First-principles data

formula, symmetry, system, theory, mean atomic volume [Å³ per atom]
Si9C7, #160, pressurized to 1 GPa, rev-vdW-DF2, 11.6